DFT results

Crystal & Symmetry & Case & Functional & Remark & Result \\
\hline
Mg3Si2 & P4/mbm & neutral Mg interstitial, 40-atom cell & r²SCAN+SOC & - & density of states within about 0.4 eV of the Fermi energy 0.284 states/eV per atom \\
MnFe$_{6}$Pt$_{2}$Ni & P4mm, No. 99 & Co dopant on a Fe site (next to 8 Fe and 4 Ni), 8.33% Co & r²SCAN & - & density of states within about 0.4 eV of the Fermi energy 0.751 states/eV per atom; spin polarization around the Fermi energy -18.35 %; net magnetic moment of the simulation cell (spin only) 40.56 Bohr magnetons; highest spin moment of any atom 3.164 Bohr magnetons \\
BiSb2Te4 & R-3m & - & r²SCAN+D3(BJ) & doubtful & density of states within about 0.4 eV of the Fermi energy 0.451 states/eV per atom \\
TiPd$_{2}$ & I4/mmm, No. 139 & Lu dopant on a Pd site, 1 in 18 & r²SCAN & - & density of states within about 0.4 eV of the Fermi energy 0.533 states/eV per atom \\
YPd4Ga8 & C2/m & - & r²SCAN & - & density of states within about 0.4 eV of the Fermi energy 0.299 states/eV per atom \\
beta-zirconium monosilicide & - & Zn dopant on a Si site, 1 in 12 & r²SCAN & - & density of states within about 0.4 eV of the Fermi energy 0.329 states/eV per atom \\
Ti2NbMn3 & P4/mmm & neutral Nb-on-Mn antisite (next to 8 Ti), 24-atom cell & GGA-PBEsol & - & density of states within about 0.4 eV of the Fermi energy 0.949 states/eV per atom; net magnetic moment of the simulation cell (spin only) 0.000 Bohr magnetons; highest spin moment of any atom 0.000 Bohr magnetons \\
AgCu$_{2}$SbSe$_{4}$ & I$\bar{4}$2m, No. 121 & neutral antisite Ag on the Se sublattice, 32-atom cell & SG4 & - & density of states within about 0.4 eV of the Fermi energy 0.288 states/eV per atom \\
Si$_{6}$C$_{5}$Ge & Pm, No. 6 & - & HSEsol & - & density of states within about 0.4 eV of the Fermi energy 0.071 states/eV per atom \\
La$_{2}$Cu$_{2}$O$_{5}$ & Pbam, No. 55 & - & HSEsol & - & density of states within about 0.4 eV of the Fermi energy 0.176 states/eV per atom \\
delta-Al$_{3}$Ni$_{2}$ & P$\bar{3}$m1, No. 164 & Cu dopant on an Al site (6-fold site), 1 in 18 & TM & - & density of states within about 0.4 eV of the Fermi energy 0.346 states/eV per atom \\
Co$_{4}$Si$_{5}$ & P2$_{1}$/m, No. 11 & Fe dopant on a Co site (site 1 of 4), 1 in 16 & GGA-PBEsol & - & density of states within about 0.4 eV of the Fermi energy 0.449 states/eV per atom \\
VWB$_{4}$ & Pmmm, No. 47 & - & GGA-PBEsol & - & density of states within about 0.4 eV of the Fermi energy 0.468 states/eV per atom; mixing enthalpy with respect to P6/mmm VB$_{2}$ and P6/mmm WB$_{2}$ -7.961 meV per atom \\
Y$_{2}$Cr$_{2}$C$_{3}$ & C2/m, No. 12 & N dopant on a C site (3-fold site), 1 in 12 & HSE & - & density of states within about 0.4 eV of the Fermi energy 0.373 states/eV per atom \\
Sc$_{2}$ZrGa$_{2}$ & P4/mbm, No. 127 & Sn dopant on a Ga site, 1 in 12 & r²SCAN & - & density of states within about 0.4 eV of the Fermi energy 1.048 states/eV per atom \\
Cu3Sn & P63/mmc & Na substituting for Sn, 1 in 6 & GGA-PBEsol & - & density of states within about 0.4 eV of the Fermi energy 0.277 states/eV per atom \\
WMo$_{2}$CrN$_{4}$ & P3m1, No. 156 & C dopant on a N site (site 5 of 8), 4.17% C & v2-sregTM & doubtful: the average over energy may be far from the value at the Fermi level itself, and can even change the other way & density of states within about 0.4 eV of the Fermi energy 0.467 states/eV per atom \\
LaRhAsO & P4/nmm, No. 129 & neutral La vacancy, 32-atom cell & GGA-PBEsol & - & density of states within about 0.4 eV of the Fermi energy 0.351 states/eV per atom \\
InGaAlSb3 & Amm2 & - & MVS & - & density of states within about 0.4 eV of the Fermi energy 0.271 states/eV per atom \\
NiCu2Al & I-4m2 & neutral Al-on-Ni antisite, 32-atom cell & HSE12s & - & density of states within about 0.4 eV of the Fermi energy 0.273 states/eV per atom \\
Zr$_{3}$Ta$_{5}$C$_{8}$ & C2/m, No. 12 & neutral Ta vacancy (site 3 of 3), 48-atom cell & v2-sregTM & - & density of states within about 0.4 eV of the Fermi energy 0.278 states/eV per atom \\
Sr$_{2}$Pd$_{3}$AlSi$_{4}$ & P$\bar{4}$m2, No. 115 & neutral native Al interstitial, 30-atom cell & r²SCAN+SOC & - & density of states within about 0.4 eV of the Fermi energy 0.316 states/eV per atom \\
MgSc$_{2}$Ir & Fm$\bar{3}$m, No. 225 & - & SG4 & - & density of states within about 0.4 eV of the Fermi energy 0.666 states/eV per atom \\
Ba$_{4}$Sr$_{8}$MgIn$_{3}$ & I4mm, No. 107 & - & HSE & - & density of states within about 0.4 eV of the Fermi energy 0.796 states/eV per atom \\
Ta$_{2}$CrFe & Fm$\bar{3}$m, No. 225 & - & GGA-PBEsol & - & density of states within about 0.4 eV of the Fermi energy 0.690 states/eV per atom \\
Sc$_{6}$AsS$_{5}$ & C2/m, No. 12 & Ti dopant on a Sc site (site 2 of 2), 16.7% Ti & HSEsol & - & density of states within about 0.4 eV of the Fermi energy 0.293 states/eV per atom \\
SrZnSi & P63/mmc & - & GGA-PBEsol & doubtful: the average over energy may be far from the value at the Fermi level itself, and can even change the other way & density of states within about 0.4 eV of the Fermi energy 0.296 states/eV per atom \\
Ti4CuAl & P4/mmm & - & BEEF-vdW & - & density of states within about 0.4 eV of the Fermi energy 0.978 states/eV per atom \\
D024 ZrPt$_{3}$ & - & Y dopant on a Zr site (site 2 of 2), 1 in 8 & TM & - & density of states within about 0.4 eV of the Fermi energy 0.344 states/eV per atom \\
Mn$_{3}$FeCo$_{10}$ & Pm, No. 6 & - & r²SCAN & doubtful & density of states within about 0.4 eV of the Fermi energy 0.821 states/eV per atom; spin polarization around the Fermi energy -49.47 %; highest spin moment of any atom 3.393 Bohr magnetons; mixing enthalpy with respect to R$\bar{3}$m Mn$_{2}$Co$_{5}$ and R$\bar{3}$m Fe$_{2}$Co$_{5}$ -16.31 meV per atom \\
YAgAl & P$\bar{6}$m2, No. 187 & neutral antisite Y on the Ag sublattice, 36-atom cell & OFR2 & - & density of states within about 0.4 eV of the Fermi energy 0.607 states/eV per atom \\
Cu$_{4}$SnPb$_{7}$ & P$\bar{4}$3m, No. 215 & - & HISS & doubtful & density of states within about 0.4 eV of the Fermi energy 0.517 states/eV per atom \\